Simulation summary

We ran MACE-MPA-0 (machine-learned potential) on IrCo4Ag [P3m1] and found that its volume per atom is 12.9 Å^3/atom.